Computed values

[RPBE ΔSCF on r2SCAN+rVV10 geometries] clean RuAl(110), surface Ru atom (bonded to 6 Al and 4 Ru, and to O of the adsorbate; level with the adsorbate-free surface's top heavy atom) beside intact adsorbed acetic acid, coverage 1.00 per nm² (remark: its lab check passed, but had no case like this): XPS chemical shift of Ru 3d5/2 from the substrate component = -0.03 eV